{"formula": "rocksalt InP", "case": "ε_biax = +0.5% in the (110) plane", "xc": "HSE06 hybrid DFT", "calculated band gap Eg [eV]": 0.00, "experimental value": "unstrained InP (sphalerite, F-43m): band gap = 1.35 eV (at Γ)"}